DFT results

Crystal; Symmetry; Functional; Logarithmic volume derivative of the magnetic moment; K [GPa]
monoclinic CrNbSe₄; P2/m; r2SCAN+rVV10; 0.19; 30.4
orthorhombic yttrium nickelate; -; r2SCAN+U; 1.19; 185